orthorhombic PtPd₂Mg₈ (Immm, #71)
functional: r2SCAN
interband ε2 (3 eV): 7.6
interband ε2 (5 eV): 3.0

Ca3CuGa3Si2 (P-62m)
functional: r2SCAN
interband ε2 (0.5 eV): 7.7
interband ε2 (0.75 eV): 11
interband ε2 (1 eV): 37
interband ε2 (1.25 eV): 38
interband ε2 (1.5 eV): 32
interband ε2 (2 eV): 39